Formula & Symmetry & Case & Method & Ionization energy [eV] \\
\hline
LiSnN & P63mc & (10-10) surface & r2SCAN+rVV10 & 4.00 \\